We ran ωB97X-D3(BJ) on an intermediate of the gas-phase ligand exchange Ni(acac)2 + SiH3N(CH3)2 → Ni(N(CH3)2)(acac) + SiH3OC(CH3)(CHC(CH3)(O)) (triplet, with both the old and the new bonds; acac: acetylacetonate) and found that its Ni-O distance (bond that the reaction breaks) is 2.17 Å, its Ni-O Mayer bond order (bond that the reaction breaks) is 0.17, its Si-N distance (bond that the reaction breaks) is 1.86 Å, its Si-N Mayer bond order (bond that the reaction breaks) is 0.68, its Ni-N distance (bond that the reaction forms) is 2.03 Å and its Ni-N Mayer bond order (bond that the reaction forms) is 0.46.